| formula | symmetry | system | theory | remark | result |
|---|---|---|---|---|---|
| K₄CdO₃ | Imm2 | (101) face | r²SCAN+rVV10 | may be polar | γ_surf 0.41 J m-2 |
| TlCuO₂ | R3̄m | - | DFT (r2SCAN) | - | theoretical electronic band gap 0.00 eV |
| Hf₃W₃Tc₃Zn | P4mm | - | DFT (r2SCAN) | - | crystallographic density Dx 14.45 g/cm³; decomposition energy (negative if stable) 46 meV/atom; cohesion energy 6.62 eV atom⁻¹; electronic density of states at the Fermi level N(EF) 0.48 per eV per atom |
| ScGaN2 | P3m1 | - | DFT (r2SCAN) | - | crystallographic density Dx 5.06 g/cm³; decomposition energy (negative if stable) 191 meV/atom; cohesion energy 5.34 eV atom⁻¹ |
| PtHfIrO₆ | Pm | - | DFT (r2SCAN) | - | average volume per atom 11.3 Å³/atom |
| FeCoSi | C2/m | double counting: fixed, bands: pbesol, kelvin: 600 | PBEsol+DMFT at 600 K with a fixed double counting | - | magnetic-ion character at the poorer band edge in DMFT, set to 0 if gapless or if a wide band determines the gap 0.00 % |
| Ni₂WO₄(O₂) | Pbcn | - | r²SCAN+U | - | maximum local moment m_max 1.69 μB; magnetization 0.00 T; energy of the lowest non-ferromagnetic order relative to the ferromagnetic state -10 meV per magnetic atom |
| CaAuGaO₄ | Pnna | - | DFT (r2SCAN) | - | average volume per atom 12.6 Å³/atom |
| In₂WO₅(O₂) | Pna2₁ | spin-restricted | r²SCAN+rVV10 | - | crystallographic density Dx 7.17 g/cm³; cohesion energy 5.08 eV atom⁻¹ |
| Ba₅CAs₂ | P1̄ | - | DFT (r2SCAN) | - | formation energy per atom -0.77 eV atom⁻¹ |
| AlMo(BO₃)₂ | R3̄ | double counting: following, bands: r2scan, kelvin: 600 | r²SCAN+DMFT at 600 K, paramagnetic | - | largest long-lived local moment of the paramagnet along a single axis from dynamical mean-field theory 2.90 μB; largest equal-time local moment ⟨m_z²⟩^(1/2) from dynamical mean-field theory (DMFT) 3.02 μB |
| perovskite NaSbO₃ | - | (101) face | DFT (r2SCAN) | may be polar | γ_surf 1.56 J m-2 |